{"formula": "bare β-Si3N4(0001)", "case": "surface N atom (bonded to 2 Si, and to As of the adsorbate; 0.3 Å below the adsorbate-free surface's top heavy atom) beside reacted AsH3 (split into AsH (on N and Si), H (on Si) and H (on N)), coverage 0.67 per nm²", "xc": "r2SCAN+rVV10", "remark": "the surface is metastable, as it has a lower form; other products may be lower", "shortest bond length N-Si [Å]": 1.70, "longest bond length N-Si [Å]": 1.71, "bond length N-As (to the adsorbate) [Å]": 2.00}
{"formula": "A-type lanthanum(III) oxide", "case": "C at the O position, net spin moment: 2 μB for charge 0, 1 μB for charge -1", "xc": "DD-r2SCAN", "transition level above valence band (0/-1) [eV]": 3.56, "transition level below conduction band (0/-1) [eV]": 2.48}
{"formula": "interstitial H in amorphous In-Ga-Mg oxide (In:Ga:Mg = 1:1:1)", "case": "mean over samples", "xc": "r²SCAN", "remark": "a learned potential made the glass; the activation energy is too high, to judge by measurements on In-Ga-Zn oxides", "long-range migration barrier from the deepest site (charge +1) [eV]": 1.44}
{"formula": "ordered Hf0.5Zr0.5O2", "sg": "Pc, #7", "case": "vacancy-H pair (V_O–H_i), 1Hf+2Zr-coordinated O site (mean 2.11 Å), net spin polarization 0 μB in the -1 charge state and 1 μB in the -2 charge state, -1 state taken in its metastable configuration", "xc": "HISS", "remark": "such values missed their lab check", "vertical photoionization energy (electron release from charge -2) [eV]": 1.76}
{"formula": "iPr-amd ligand loss from adsorbed Al(iPr-amd)(CH3)2, giving Al(CH3)2* + iPr-amd* on Al-terminated Ni2Al3(10-11)", "case": "iPr-amd: N,N'-diisopropylacetamidinate", "xc": "rev-vdW-DF2", "remark": "this method puts whole depositions too far uphill", "reaction energy (each species adsorbed separately) [eV]": -0.29}
{"formula": "amorphous Ga-Zn-O with Ga:Zn = 2:1", "case": "O atom (bonded to 1 Ga and 2 Zn; 2.94 Å from the defect) at an O vacancy holding one H (charge +1; as H on metal; the missing O was bonded to 2 Ga and 1 Zn; nearest metals Ga at 1.6 Å, Zn at 1.9 Å, Ga at 2.1 Å, Zn at 3.4 Å and Zn at 3.7 Å)", "xc": "LAK on r2SCAN geometries", "remark": "such values missed their lab check; a learned potential made the glass", "quadrupole coupling C_Q of ¹⁷O [MHz]": -5.03}
{"formula": "Si diffusing outward at the Cu(100) surface", "case": "θ = 1.7 Si atoms nm⁻², segregation from the preferred site 2.15–4.3 Å deep to the preferred surface site", "xc": "r2SCAN+rVV10 on rescaled rev-vdW-DF2 geometries", "remark": "not checked against measurements; metastable, as a structure with a displaced host atom lies over 1 eV lower; a whole plane shifted sideways, so it may depend on the slab's size; the saddle leads to a state with a displaced host atom; not the effective barrier, as the route passes a lower minimum that would trap the atom", "energy of the saddle point relative to the starting site (without zero-point energy) [eV]": 0.09}
{"formula": "amorphous indium zinc oxide (1:5 In:Zn) with one O replaced by Cl", "case": "in place of an O atom that had three In nearest neighbors at 2.04, 2.08 and 2.13 Å", "xc": "HISS", "remark": "a learned potential made the glass; not checked against measurements; one site in one model; the ion has left its site, so it's more like an interstitial near a neutral vacancy", "transition level below conduction band (+1/-1) [eV]": -0.23}
{"formula": "cubic diamond (carbon)", "case": "S-S pair (S_C–S_C), charge +1, spin 1/2, about C2h symmetry, nucleus: S with 3 C at 1.67 to 1.73 Å and 1 S at 1.70 Å, part of the defect and with the most spin, mean of 2 alike", "xc": "PBEsol on HSE06 geometries", "quadrupole coupling eQVzz/h of ³³S [MHz]": 10.5, "net spin on the atom (in its Voronoi cell) [electrons]": 0.198}
{"formula": "hafnium dioxide", "case": "Hf primary knock-on atom (PKA), baddeleyite structure, monoclinic, a < b < c, β = 99°, O coordination 7, 192 atoms at 0 K, recoil vector about 3° from [010], angle to nearest bond 38°, passing the O atom 1.6 Å ahead at a distance of 1.3 Å", "xc": "r2SCAN molecular dynamics", "remark": "this method missed its lab check in oxides; there may be one vacancy fewer", "threshold displacement energy (for a Frenkel pair, not necessarily of the struck atom) [eV]": 41.0}
{"formula": "wurtzite aluminum nitride", "case": "Hf-Hf pair (Hf_Al–Hf_Al), charge -1, spin 1/2, about Cs symmetry, nucleus: N with 2 Al at 1.77 to 1.83 Å and 2 Hf at 2.09 Å, 2.09 Å from the atom with the most spin", "xc": "HSE", "principal ¹⁴N hyperfine value (smallest in size) [MHz]": -0.67, "principal ¹⁴N hyperfine value (middle in size) [MHz]": -0.73, "principal ¹⁴N hyperfine value (largest in size) [MHz]": 5.19, "core-polarization part of the isotropic ¹⁴N hyperfine coupling [MHz]": -1.49}
{"formula": "amorphous indium gallium oxide (3:1 In:Ga) with one O replaced by Cl", "case": "in place of an O atom that had three In nearest neighbors at 2.06, 2.07 and 2.10 Å", "xc": "HISS", "remark": "a learned potential made the glass; not checked against measurements; one site in one model", "Fermi level, counted upwards from the conduction band minimum, at which the ion takes two electrons and parts into a neutral O vacancy and a distant ion (charge +1) [eV]": 0.93}